Formula	Space group	Case	Theory	Remark	Result
tetragonal MgNi₄Zn₃	P4/mmm	using the MgPd₄Zn₃ cell parameters	r2SCAN+SOC	-	DOS within ~0.2 eV of EF 0.365 states/eV per atom
Mg2Hg3SeTe4	Immm	-	PBEsol	-	DOS within ~0.2 eV of EF 0.398 states/eV per atom
monoclinic IrRhSi₂	P2₁/m	(010) plane strained biaxially by +1%	r2SCAN	doubtful: the average over energy may be far from the value at the Fermi level itself, and can even change the other way	DOS within ~0.2 eV of EF 0.299 states/eV per atom
tetragonal Ba₂FeTaO₆ (barium iron tantalate)	P4/mmm	(001) plane strained biaxially by -1.6%	r2SCAN	not the ground state	DOS within ~0.2 eV of EF 0.167 states/eV per atom; near-EF spin polarization -72.30 %; largest on-site spin moment 3.916 μ_B; strain energy 7.865 meV per atom; mean in-plane stress σ∥ (positive = tensile) -5.617 GPa
tetragonal LaAu₂GeSb	P4/nmm	using the LaPd₂GeSb cell parameters	vdW-DF3-opt1	-	DOS within ~0.2 eV of EF 0.282 states/eV per atom
rhombohedral Pd₃SeS₅	R3	(0001) plane strained biaxially by -1%	HSE06+D3(BJ)	-	DOS within ~0.2 eV of EF 0.152 states/eV per atom
Fe3GaN	Cmcm	+1.5% biaxial strain in the (001) plane	HSE06	-	DOS within ~0.2 eV of EF 0.222 states/eV per atom; near-EF spin polarization -14.63 %; largest on-site spin moment 3.267 μ_B
marcasite iron ditelluride	-	-	PBEsol	-	DOS within ~0.2 eV of EF 0.126 states/eV per atom
CoPd5	R32	-2% biaxial strain in the (0001) plane	PBEsol	-	DOS within ~0.2 eV of EF 1.251 states/eV per atom; near-EF spin polarization -62.37 %; largest on-site spin moment 2.236 μ_B; strain energy 13.48 meV per atom; mean in-plane stress σ∥ (positive = tensile) -8.209 GPa
tetragonal Nb₂VMo	P4/mmm	-	AM05	-	DOS within ~0.2 eV of EF 1.166 states/eV per atom; average band velocity magnitude at EF 4.697 10⁵ m/s
tetragonal Na₂NbBr₄I₂	I4/mmm	-	r2SCAN	-	DOS within ~0.2 eV of EF 0.899 states/eV per atom
tetragonal Mn₂FeGa	P4/mmm	-	PBEsol	-	DOS within ~0.2 eV of EF 0.827 states/eV per atom; average band velocity magnitude at EF 2.530 10⁵ m/s; near-EF spin polarization -0.41 %; largest on-site spin moment 1.920 μ_B; magnetocrystalline anisotropy per atom (positive favours an easy axis over an easy plane) 0.118 meV per atom; E_MCA/V (easy axis positive) 1.627 MJ/m³
tetragonal Hf₂Ti₂IrCu	P4/mmm	-	PBEsol	-	DOS within ~0.2 eV of EF 0.476 states/eV per atom
monoclinic Ni₄AuIn	C2/m	under 2.5 GPa pressure	WC	-	DOS within ~0.2 eV of EF 1.237 states/eV per atom
tetragonal Mg₅Y₃	I4/mmm	using the Mg₅Sc₃ cell parameters	HSE06	-	DOS within ~0.2 eV of EF 0.562 states/eV per atom
orthorhombic HfTa₂C	Cmmm	uniaxial strain ε = +3% along [100]	r2SCAN	-	DOS within ~0.2 eV of EF 0.483 states/eV per atom; average band velocity magnitude at EF 4.670 10⁵ m/s; strain energy 13.08 meV per atom; uniaxial tensile stress (negative in compression) 8.646 GPa
tetragonal V₅NiSi₂	P4̄m2	-	LDA	-	DOS within ~0.2 eV of EF 1.098 states/eV per atom
monoclinic HfTaSeTe₃	Pm	(001) in-plane biaxial strain of +2%, no out-of-plane cell relaxation	HSE06	-	DOS within ~0.2 eV of EF 0.362 states/eV per atom
TiNi2Si3	R3m	at 3 GPa	PBEsol	-	DOS within ~0.2 eV of EF 0.289 states/eV per atom
orthorhombic MgNiPI	Pmm2	-	PBEsol	-	DOS within ~0.2 eV of EF 0.718 states/eV per atom; average band velocity magnitude at EF 3.604 10⁵ m/s
hexagonal MoTaS₄	P6̄m2	uniaxial strain ε = -1% along [0001]	r2SCAN+rVV10	-	DOS within ~0.2 eV of EF 0.389 states/eV per atom; strain energy 0.425 meV per atom; uniaxial tensile stress (negative in compression) -0.574 GPa
BaPtSi3	I4mm	-	rMS-RPBEl	-	DOS within ~0.2 eV of EF 0.332 states/eV per atom
cubic Pt₇Cu	Fm3̄m	uniaxial strain ε = -1% along [111]	HSE06	-	DOS within ~0.2 eV of EF 0.688 states/eV per atom
monoclinic Co₂Ag₂Rh₃	Cm	using the Co₂Ag₂Cu₃ cell parameters	HSE06	-	DOS within ~0.2 eV of EF 0.398 states/eV per atom; near-EF spin polarization -39.44 %; largest on-site spin moment 2.346 μ_B